## layered alpha-lithium aluminate, -1.2% (0001) biaxial strain
LDA results
mean electronic relative permittivity: 3.098
long-wavelength refractive index (mean over directions): 1.760
birefringence (extraordinary less ordinary index): -0.046
measured: unstrained LiAlO2 (phase not stated): refractive index = 1.624 (at 589 nm, in the basal plane)

## monoclinic Ge6Si5Sn (C2, #5)
r²SCAN results
remark: doubtful
mean electronic relative permittivity: 14.01
long-wavelength refractive index (mean over directions): 3.742